First-principles data

| Compound | Space group | System | Theory | Remark | Result |
|---|---|---|---|---|---|
| ZrVSn | I4/mmm, no. 139 | - | DFT-r2SCAN | - | theoretical density 7.14 g/cm3; decomposition energy (negative if stable) 53 meV atom⁻¹; cohesive energy (E_coh) 4.94 eV atom⁻¹; electronic DOS g(EF) 0.36 per eV per atom |
| LiTaSiO5 | C2/c, no. 15 | - | DFT-r2SCAN | - | theoretical density 5.14 g/cm3; decomposition energy (negative if stable) 6 meV atom⁻¹; cohesive energy (E_coh) 6.53 eV atom⁻¹ |
| Ta15Al | Pm-3m, no. 221 | - | DFT-r2SCAN | - | theoretical density 15.86 g/cm3; cohesive energy (E_coh) 7.71 eV atom⁻¹; electronic DOS g(EF) 1.133 per eV per atom |
| stannite Cu2HgGeTe4 | I-42m | - | DFT-r2SCAN | - | ΔHf -0.1 eV atom⁻¹ |
| Mg2In2Se4S | P-3m1, no. 164 | - | r2SCAN+rVV10 | - | ΔHf -1.1 eV atom⁻¹ |
| BaCaSi | Pnma | - | r2SCAN+rVV10 | - | compression modulus 34 GPa |
| Hf5VSb2 | I4/mcm, no. 140 | - | DFT-r2SCAN | - | shear elastic modulus 59 GPa; modulus of elasticity in tension 151 GPa |
| Zn8Ge4Si4BiP15(02-1) surface | P1, no. 1 | - | DFT-r2SCAN | may be polar | surface energy 0.9 J/m2 |
| Ta5VC6 | C2/m, no. 12 | compare: elements | RPBE | - | GGA-RPBE atomic volume 11.06 A^3/atom; ΔEf (RPBE) -0.513 eV atom⁻¹; largest magnetic moment on any atom in GGA-RPBE 0.00 μB |
| Cu2NiTeO6 | Ibca, no. 73 | - | r2SCAN+U | - | theoretical density 6.24 g/cm3; decomposition energy (negative if stable) 12 meV atom⁻¹ |
| Nb5Te | Cmmm | - | DFT-r2SCAN | - | volume 18 A^3/atom |
| Mg3RuO6(10-11) surface | R-3, no. 148 | - | DFT-r2SCAN | on the MgO side of (10−11), next to O | adsorption energy ΔE_ads of H2 dissociated into neighboring fragments, calculated with r2SCAN -5.02 eV |
| perovskite CaRhO3 | Pnma | - | DFT-r2SCAN | - | theoretical density 5.63 g/cm3; decomposition energy (negative if stable) 25 meV atom⁻¹; cohesive energy (E_coh) 5.10 eV atom⁻¹; electronic DOS g(EF) 0.35 per eV per atom |
| CuHgInTe3 | C222_1, no. 20 | carriers: holes | HSE06 with spin-orbit coupling where it matters, averaged at 300 K, over all directions | - | avg. mh* at the HSE06 level 0.45 m₀ |
| NaGdSe2 | R-3m, no. 166 | - | DFT-r2SCAN | - | max. atomic moment 6.99 μB; Js 0.00 T; energetic preference for ferromagnetism over the lowest-lying alternative ordering -2 meV per magnetic atom |
| KGaSb4 | Pnma | (102) surface | r2SCAN+rVV10 | perhaps lowered by a distortion | surface energy 0.6 J/m2 |